compound; space group; theory; remark; energy of mixing ΔE_mix (reference states: Zr3PdNi3P4 and Ti3PdNi3P4, both in space group Pm) [meV atom⁻¹]
ZrTi2PdNi3P4; Pm; optPBE-vdW; doubtful: it includes the strain energy of another functional's geometry; 13.75